harmonic transition-state theory on optB88-vdW//rev-vdW-DF2 run on the reaction Ir(CH2CHCH2)* → Ir(CH2CHCH)* + H* on Ir(100) (remark: the same calculation in rev-vdW-DF2 missed its lab check on barriers) finished: lg(k_fwd/s⁻¹) at 200 °C = 9.7, lg(k_fwd/s⁻¹) at 300 °C = 10.3, lg(k_fwd/s⁻¹) at 400 °C = 10.7, log10 of the site-normalized backward rate constant in s⁻¹ at unit coverages, 300 °C = 7.7
harmonic transition-state theory on r²SCAN+rVV10//rev-vdW-DF2 run on bond scission of adsorbed SiIOH that gives OH* and SiI* on the Si-terminated (110) surface of Mo5Si3 (remark: the same calculation in rev-vdW-DF2 missed its lab check on barriers; the barrier may be too low, as DFT didn't follow the whole path) finished: lg(k_fwd/s⁻¹) at 200 °C = 2.8, lg(k_fwd/s⁻¹) at 300 °C = 4.4, lg(k_fwd/s⁻¹) at 400 °C = 5.6, log10 of the site-normalized backward rate constant in s⁻¹ at unit coverages, 300 °C = 6.1
harmonic transition-state theory on optB88-vdW//rev-vdW-DF2 run on reaction AlH3(N(CH3)3)* → AlH2(N(CH3)3)* + H* on Ru(0001) precovered with 1.3 hfac per nm², 1.59 nm² cell, hfac: hexafluoroacetylacetonate (remark: the same calculation in rev-vdW-DF2 missed its lab check on clean surfaces' barriers; it may split as it lands; may be too fast, as any rise to the separated fragments isn't counted) finished: lg(k_fwd/s⁻¹) at 200 °C = 12.8, lg(k_fwd/s⁻¹) at 300 °C = 12.9, lg(k_fwd/s⁻¹) at 400 °C = 13.0
harmonic transition-state theory on rev-vdW-DF2 run on dissociation of adsorbed (CH3)3CNH2 into adsorbed (CH3)3CNH and H on Br-precovered Mo(110) (5.3 Br atoms per nm²), 1.12 nm² surface supercell (remark: this method missed its lab check on clean surfaces' barriers; the layer rearranges into a higher form than its reference, and a lower one may exist; may be too fast, as any rise to the separated fragments isn't counted) finished: lg(k_fwd/s⁻¹) at 200 °C = 4.2, lg(k_fwd/s⁻¹) at 300 °C = 5.8, lg(k_fwd/s⁻¹) at 400 °C = 7.0
harmonic transition-state theory on r²SCAN+rVV10//rev-vdW-DF2 run on the reaction HCN* → CH* + N* on Al-terminated NiAl(100) (remark: the same calculation in rev-vdW-DF2 missed its lab check on barriers) finished: lg(k_fwd/s⁻¹) at 200 °C = -0.8, lg(k_fwd/s⁻¹) at 300 °C = 1.6, lg(k_fwd/s⁻¹) at 400 °C = 3.4, log10 of the site-normalized backward rate constant in s⁻¹ at unit coverages, 300 °C = -7.7, log10 of the reaction probability per gas-surface collision at 300 °C = 0.0
harmonic transition-state theory on optB88-vdW//rev-vdW-DF2 run on reaction AlH(CH3)2* → Al(CH3)2* + H* on Al-terminated γ-TiAl(110) precovered with 7.3 Br per nm², 1.37 nm² surface supercell (remark: the same calculation in rev-vdW-DF2 missed its lab check on clean surfaces' barriers; the surface itself rearranges; the layer has a lower arrangement that the search missed; the barrier may be too high, as the path starts above the reactants' lowest state; the saddle has no imaginary mode on a rigid slab; may include a further rebuilding of the surface) finished: lg(k_fwd/s⁻¹) at 200 °C = 0.5, lg(k_fwd/s⁻¹) at 300 °C = 2.6, lg(k_fwd/s⁻¹) at 400 °C = 4.0
harmonic transition-state theory on rev-vdW-DF2 run on CH3Cl* → CH3* + Cl* on Rh(100) (remark: this method missed its lab check on barriers) finished: lg(k_fwd/s⁻¹) at 200 °C = 7.0, lg(k_fwd/s⁻¹) at 300 °C = 8.1, lg(k_fwd/s⁻¹) at 400 °C = 8.9, log10 of the site-normalized backward rate constant in s⁻¹ at unit coverages, 300 °C = -4.9, log10 of the reaction probability per gas-surface collision at 300 °C = -1.6
harmonic transition-state theory on optB88-vdW//rev-vdW-DF2 run on the reaction Mo((CH3)3CN)2(N(CH3)2)2* → Mo(CH3C(CH2)(CH3)N)((CH3)3CN)(N(CH3)2)2* + H* on Si-terminated tetragonal MoSi2(112) precovered with 4.8 H per nm², 1.65 nm² cell (remark: the same calculation in rev-vdW-DF2 missed its lab check on clean surfaces' barriers; may be too fast, as any rise to the separated fragments isn't counted) finished: lg(k_fwd/s⁻¹) at 200 °C = -5.7, lg(k_fwd/s⁻¹) at 300 °C = -2.5, lg(k_fwd/s⁻¹) at 400 °C = -0.2, log10 of the reactive sticking coefficient at 300 °C, neglecting site blocking by the layer = -1.1
harmonic transition-state theory on RPBE//rev-vdW-DF2 run on the reaction CH3CHOH* → CH3CHO* + H* on Pt(111) finished: lg(k_fwd/s⁻¹) at 200 °C = 7.1, lg(k_fwd/s⁻¹) at 300 °C = 8.0, lg(k_fwd/s⁻¹) at 400 °C = 8.7, log10 of the site-normalized backward rate constant in s⁻¹ at unit coverages, 300 °C = 13.1
harmonic transition-state theory on rev-vdW-DF2 run on step cyclo[C(CH)CHCHCHCH]* → cyclo[C(C)CHCHCHCH]* + H* on silicon-terminated HfSi(210) (axes b < c < a) (remark: this method missed its lab check on barriers) finished: lg(k_fwd/s⁻¹) at 200 °C = 5.8, lg(k_fwd/s⁻¹) at 300 °C = 7.0, lg(k_fwd/s⁻¹) at 400 °C = 8.0, log10 of the site-normalized backward rate constant in s⁻¹ at unit coverages, 300 °C = 8.3
harmonic transition-state theory on r²SCAN+rVV10//rev-vdW-DF2 run on Al(CH3)2(Cp)* → Al(CH3)(Cp)* + CH3* on the Al/Ru-terminated RuAl(110) surface (remark: the same calculation in rev-vdW-DF2 missed its lab check on barriers; an adsorbate's ring lies on the surface, and has nearly left its metal; no saddle was found on the path; the slab's lower magnetic state isn't used) finished: lg(k_fwd/s⁻¹) at 200 °C = 12.5, lg(k_fwd/s⁻¹) at 300 °C = 12.8, lg(k_fwd/s⁻¹) at 400 °C = 13.1, log10 of the site-normalized backward rate constant in s⁻¹ at unit coverages, 300 °C = 12.0
harmonic transition-state theory on optB88-vdW//rev-vdW-DF2 run on reaction Cu(hfac)(cod)* → Cu(cod)* + hfac* on Al-terminated θ-CuAl2(001) precovered with 1.6 hfac per nm², 1.83 nm² cell, cod: 1,5-cyclooctadiene, hfac: hexafluoroacetylacetonate (remark: the same calculation in rev-vdW-DF2 missed its lab check on clean surfaces' barriers; the surface itself rearranges; the layer rearranges into a higher form than its reference, and a lower one may exist; an adsorbed state may be short-lived; it may split as it lands; the barrier may be far too high, as the path may not begin at the reactant's lowest pose; may be too fast, as any rise to the separated fragments isn't counted) finished: lg(k_fwd/s⁻¹) at 200 °C = 2.5, lg(k_fwd/s⁻¹) at 300 °C = 4.5, lg(k_fwd/s⁻¹) at 400 °C = 5.8
harmonic transition-state theory on r²SCAN+rVV10//rev-vdW-DF2 run on elementary step CHCNH* → CHCN* + H* on the Al/Cu-terminated η2-CuAl(001) surface, with cell axes ordered b < c < a (remark: the same calculation in rev-vdW-DF2 missed its lab check on barriers) finished: lg(k_fwd/s⁻¹) at 200 °C = 4.9, lg(k_fwd/s⁻¹) at 300 °C = 6.3, lg(k_fwd/s⁻¹) at 400 °C = 7.3, log10 of the site-normalized backward rate constant in s⁻¹ at unit coverages, 300 °C = 3.1
harmonic transition-state theory on RPBE//rev-vdW-DF2 run on reaction Rh(CH2CHCH2)(CO)2* → Rh(CH2CHCH2)(CO)* + CO* on Si-terminated MnP-type RhSi(011) (axes b < a < c) precovered with 7.6 Cl per nm², 1.58 nm² surface supercell (remark: the layer rearranges into a higher form than its reference, and a lower one may exist; may be too fast, as any rise to the separated fragments isn't counted; the reactant is unbound in this method, so this means little) finished: lg(k_fwd/s⁻¹) at 200 °C = 13.0, lg(k_fwd/s⁻¹) at 300 °C = 13.1, lg(k_fwd/s⁻¹) at 400 °C = 13.1
harmonic transition-state theory on RPBE//rev-vdW-DF2 run on reaction Co(iPr-dad)2* → Co(CH3CH(CH3)NCHCNCH(CH3)CH3)(iPr-dad)* + H* on Si-terminated CoSi2(111) precovered with 4.0 I per nm², 1.49 nm² cell, iPr-dad: 1,4-diisopropyl-1,4-diazabutadiene (remark: may be too fast, as any rise to the separated fragments isn't counted; the reactant is unbound in this method, so this means little) finished: lg(k_fwd/s⁻¹) at 200 °C = -3.4, lg(k_fwd/s⁻¹) at 300 °C = -0.6, lg(k_fwd/s⁻¹) at 400 °C = 1.5
harmonic transition-state theory on r²SCAN+rVV10//rev-vdW-DF2 run on reaction of adsorbed Hf(NH)Br4 to give adsorbed Hf(HBr)NBr3 on a slab of HfN(100) terminated by Hf/N (remark: the same calculation in rev-vdW-DF2 missed its lab check on barriers; no saddle was found on the path) finished: lg(k_fwd/s⁻¹) at 200 °C = -10.8, lg(k_fwd/s⁻¹) at 300 °C = -6.4, lg(k_fwd/s⁻¹) at 400 °C = -3.3
harmonic transition-state theory on RPBE//rev-vdW-DF2 run on elementary step Si2H6* → 2 SiH3* on a CoSi(100) slab exposing both Co and Si and precovered with 4.3 PF3/nm², 1.17 nm² surface supercell (remark: the barrier may be too high, as the path starts above the reactants' lowest state; a lower path, on which other bonds change too, may exist) finished: lg(k_fwd/s⁻¹) at 200 °C = -15.8, lg(k_fwd/s⁻¹) at 300 °C = -11.1, lg(k_fwd/s⁻¹) at 400 °C = -7.8, log10 of the site-normalized backward rate constant in s⁻¹ at unit coverages, 300 °C = -11.3, log10 of the reactive sticking coefficient at 300 °C, neglecting site blocking by the layer = -28.5
harmonic transition-state theory on RPBE//rev-vdW-DF2 run on reaction Al(CH3CH(CH2)CH3)(N(CH3)2)* → Al(N(CH3)2)* + CH3CH(CH2)CH3* on Al-terminated D023-ZrAl3(110) finished: lg(k_fwd/s⁻¹) at 200 °C = 3.8, lg(k_fwd/s⁻¹) at 300 °C = 5.3, lg(k_fwd/s⁻¹) at 400 °C = 6.4, log10 of the site-normalized backward rate constant in s⁻¹ at unit coverages, 300 °C = 9.1
harmonic transition-state theory on r²SCAN+rVV10//rev-vdW-DF2 run on SiHCl3(ads) → SiHCl2(ads) + Cl(ads) on Si-terminated NbSi2(10-12), N(CH3)2-precovered at 3.9 nm⁻², 1.53 nm² surface supercell (remark: the same calculation in rev-vdW-DF2 missed its lab check on clean surfaces' barriers; the barrier may be too low, as DFT didn't follow the whole path) finished: lg(k_fwd/s⁻¹) at 200 °C = -3.0, lg(k_fwd/s⁻¹) at 300 °C = -0.2, lg(k_fwd/s⁻¹) at 400 °C = 1.7, log10 of the reactive sticking coefficient at 300 °C, neglecting site blocking by the layer = -12.8
harmonic transition-state theory on RPBE//rev-vdW-DF2 run on reaction Ta((CH3)3CN)(N(CH3)2)2(NH2)* → Ta((CH3)3CN)(N(CH3)2)(NH2)* + N(CH3)2* on N-terminated ε-TaN(10-11) finished: lg(k_fwd/s⁻¹) at 200 °C = 11.4, lg(k_fwd/s⁻¹) at 300 °C = 11.9, lg(k_fwd/s⁻¹) at 400 °C = 12.2, log10 of the site-normalized backward rate constant in s⁻¹ at unit coverages, 300 °C = 0.0
harmonic transition-state theory on rev-vdW-DF2 run on reaction Al(CH3)2Cl* → Al(CH3)Cl* + CH3* on Al/Sc-terminated Al3Sc(111) precovered with 2.5 Me-amd per nm², 2.03 nm² cell, Me-amd: N,N'-dimethylacetamidinate (remark: this method missed its lab check on clean surfaces' barriers; the layer rearranges into a higher form than its reference, and a lower one may exist; may be too fast, as any rise to the separated fragments isn't counted) finished: lg(k_fwd/s⁻¹) at 200 °C = 4.6, lg(k_fwd/s⁻¹) at 300 °C = 5.9, lg(k_fwd/s⁻¹) at 400 °C = 6.9, log10 of the reactive sticking coefficient at 300 °C, neglecting site blocking by the layer = -2.1
harmonic transition-state theory on RPBE//rev-vdW-DF2 run on reaction SiH4* + Cl* → SiH3* + HCl* on Si-terminated NiSi2(111) precovered with 9.5 Cl per nm², 1.15 nm² surface supercell (remark: the surface itself rearranges; the barrier may be too high, as the path starts above the reactants' lowest state; the layer rearranges into a higher form than its reference, and a lower one may exist) finished: lg(kf/s⁻¹) at 200 °C, site-normalised, unit coverages = -29.0, lg(kf/s⁻¹) at 300 °C, site-normalised, unit coverages = -22.2, lg(kf/s⁻¹) at 400 °C, site-normalised, unit coverages = -17.4